First-principles data

cubic boron nitride (F$\bar{4}$3m), Shockley partial of 90° character, Burgers vector b = 1/6⟨112⟩, ξ = ⟨110⟩, glide on (111), lowest-energy core configuration among those tried, dipole supercell, d$_{core}$–core = 12 Å by DFT (r2SCAN) (remark: not checked against measurements) => d$_{min}$(B-N) at the B core 1.44 Å, d$_{max}$(B–N) at the B core 1.87 Å, B-B bond length at the B core 1.77 Å